Calculated properties

## ScNb$_{2}$O$_{6}$ in P2$_{1}$/c, monoclinic
r2SCAN+DMFT at 600 K, paramagnetic results
DFT+DMFT mass enhancement factor: 1.29
electronic specific heat coefficient γ per formula unit from dynamical mean-field theory: 12.6 mJ/(mol K²)
equal-time local moment from DMFT: 1.39 μ_B
local magnetic moment at long times in dynamical mean-field theory: 0.20 μ_B
band gap of the paramagnetic state from DMFT: 0.0 eV

## Ca$_{3}$(BO$_{3}$)As in P6$_{3}$/mmc, hexagonal
HSE results
calculated band gap E$_{g}$: 3.05 eV